DFT results

| crystal | space group | system | functional | remark | result |
|---|---|---|---|---|---|
| (110) TlInF3 surface | C2/m | thickness t = 4.2 Å | vdW-DF3-opt1 | - | ionization energy 6.61 eV |
| (100) Ca2CdAs2 surface | Cmc21 | thickness t = 8.6 Å | hybrid DFT (HSE06) | - | electron affinity 3.25 eV |
| akimotoite (MgSiO3) | R-3 | ruthenium substitutional on magnesium, on 1 of 14 sublattice sites | AM05 | doubtful: it includes the strain energy of another functional's geometry | substitution energy 6.27 eV |
| Mn5Co6Si | Immm | - | DFT-PBEsol | without LO-TO splitting | top optical phonon 335 cm-1 |
| (100) ScMnRuSi2 surface | I-4m2 | thickness t = 5.8 Å | hybrid DFT (HSE06) | - | work function 4.36 eV |
| (100) In3P2As surface | Pmn21 | thickness t = 8.4 Å | DFT (LDA) | - | ionization energy 5.25 eV |
| Mn2ZnGa | Fm-3m | (110) surface, 8.3 Å film | DFT-PBEsol | doubtful | spin polarisation near the Fermi level -49.87 % |
| Ba3W2O9 | R-3m | - | hybrid DFT (HSE06) | - | theoretical widest gap near the Fermi level 4.213 eV; theoretical gap between filled and empty levels 4.213 eV |